Calculated properties

otherwise H-passivated Si(001)-2×1 surface with rebonded SB steps, reaction Ga(C2H5)3(g) → Ga(C2H5)2* + C2H5* (dissociative adsorption) at two neighbouring rebonded atoms at a step's foot (bare Si and bare Si), A = 4.73 nm² per surface cell by r2SCAN+rVV10 (remark: this method missed its lab check on barriers; no saddle was found; the barrier from the intact adsorbed state is unknown) → E_act, measured from the start of the reaction coordinate 0.00 eV
Si0.5Ge0.5(100)(2×1) at 1 ML Cl coverage (one Cl on each dimer atom), reaction SiH2Cl2 → SiH2Cl* + Cl* (opening one of the surface's Si-Ge bonds), A = 1.22 nm² per cell by rev-vdW-DF2//r2SCAN+rVV10 (remark: r2SCAN+rVV10 missed its lab check on barriers; a lower path may exist; one random arrangement of the alloy) → Ea from the adsorbed state 2.22 eV, ETS − E(separated reactants) 1.99 eV
OH-terminated amorphous TiO2 (4.1 OH nm⁻²), reaction MoCl5 → MoCl4* + Cl* (with one of the surface's O pulled off it and onto the Mo), A = 1.46 nm² per cell by optB88-vdW//r2SCAN+rVV10 (remark: r2SCAN+rVV10 missed its lab check on barriers; a higher saddle may lie on the way; includes a surface proton's move; one patch of a glass that a learned potential made; other bonds change too) → Ea from the adsorbed state 0.10 eV
amorphous SiO2 with 4.1 OH per nm², reaction O-H* + Ru(tmm)(CO)3 → O-Ru(CO)3(tmm·H)* (Ru(tmm)(CO)3 = tricarbonyl(trimethylenemethane)ruthenium), 1.45 nm² cell by rev-vdW-DF2//r2SCAN+rVV10 (remark: r2SCAN+rVV10 missed its lab check on barriers; one patch of a glass that a learned potential made; the reference surface relaxed to a lower form; the slab has a lower form) → Ea from the adsorbed state 0.96 eV, ETS − E(separated reactants) 0.24 eV
Ru (0001), bare, reaction HfCp(NMe2)3 → C11H22HfN3* + H* (by C-H scission; HfCp(NMe2)3 = (cyclopentadienyl)tris(dimethylamido)hafnium) at a full inhibitor layer of CF3COOH (bound by CF3COOH → C2O2F3* + ½ H2; 6.3 per nm²), less one molecule per cell,, A = 1.57 nm² per cell by r2SCAN+rVV10 (remark: not checked against measurements; the adsorbed precursor is ionized, so this holds only at about one per cell) → Ea from the adsorbed state 1.40 eV
clean Ge(001)-(2×1) apart from the reaction site, reaction SiH3* → SiH2* + H* (decomposition of an adsorbed fragment; the group's H moves to a surface Ge atom that is bonded to its site, and its Si atom bonds to a surface Ge atom that is bonded to its site) at neighbouring atoms of two dimers in one row (Ge-SiH3 and Ge-H), A = 2.56 nm² per surface cell by HSE06-D3(BJ)//r2SCAN+rVV10 (remark: r2SCAN+rVV10 missed its lab check on barriers; a state with two lone dangling bonds may have a lower, spin-polarized form) → reaction barrier 0.62 eV, reverse barrier height Eb,rev 0.53 eV
Mo (110), bare, reaction SiMe3Cl → SiC3H9* + Cl* (SiMe3Cl = chlorotrimethylsilane), A = 1.12 nm² per cell by r2SCAN+rVV10 (remark: this method missed its lab check on barriers) → Ea from the adsorbed state 0.38 eV, ETS − E(separated reactants) -0.42 eV
β-Si3N4(0001) with mixed NH2 (6.0 per nm²) and NH (6.0 per nm²) termination, reaction N-H* + N-SiCl3* → (N)2SiCl2* + HCl (later ligand exchange; following N-H* + SiCl4 → N-SiCl3* + HCl; the grafted Si is bonded to one NH of the surface), A = 1.50 nm² per surface cell by HSE06-D3(BJ)//r2SCAN+rVV10 (remark: r2SCAN+rVV10 missed its lab check on barriers) → reaction barrier 1.92 eV, reverse barrier from the adsorbed products 1.67 eV